Simulation summary

Formula  Space group  Case  Theory  Remark  Result  experiment
C2 Mo1 Ta1  No. 25  -  GGA-PBEsol  -  formation energy -0.22 eV per atom  -
Ge1 Si1 Ta1 Ti1  No. 47  -  DFT-LDA  doubtful: it includes the strain energy of another functional's geometry  formation energy -0.38 eV per atom  -
VMoSi4  C2/m  -  SCAN  doubtful: it includes the strain energy of another functional's geometry  formation energy -0.41 eV per atom  -
MgNi6P4  P-6m2  -  GGA-PBE  -  volume 12.0 Å³ per atom  -
Ge3 P4  No. 227  -  GGA-PBEsol  -  formation energy 0.21 eV per atom  -
Co2 Ni1 Pd1  No. 47  -  GGA-PBE  -  net magnetic moment 1.17 μB per atom  -
Cu1 O1 S1 Y1  No. 25  +2.4% biaxial strain in the (001) plane, other dimensions held  r²SCAN  -  energy relative to the unstrained cell 15.80 meV/atom; mean in-plane stress, positive in tension 6.068 GPa  -
copper(I) selenide  No. 224  -  PBEsol+D3(BJ)  -  theoretical band gap 1.80 eV  Cu2Se (phase not stated): band gap = 1.2 eV (298 K, direct)
C4 Hf5 Mo1  No. 164  -  GGA-PBEsol  -  volume 14.4 Å³ per atom  -
Br2 Ge3 I4  No. 164  +2% biaxial strain in the (0001) plane  optB88-vdW  -  energy relative to the unstrained cell 3.685 meV/atom; mean in-plane stress, positive in tension 0.810 GPa  -
Al1 Bi3 O6  No. 146  -  GGA-PBE  -  lattice constant a 5.825 Å; lattice constant c 14.93 Å; density 8.513 g/cm³; mean distance to the nearest neighbour 2.075 Å; shortest distance from O to its first shell of neighbours 1.935 Å; longest distance from O to its first shell of neighbours 2.021 Å  -
C1 Fe2 Zr1  No. 225  -  GGA-PBEsol  -  theoretical band gap 0.00 eV  -